Simulation summary

[r2SCAN+rVV10] AlB2N3 (space group Cm, monoclinic), at 5 GPa: mean atomic volume = 8.4 Å³ per atom
[DFT (PBEsol)] Al2RuTiSc2 (space group I4mm, tetragonal): mean atomic volume = 16.8 Å³ per atom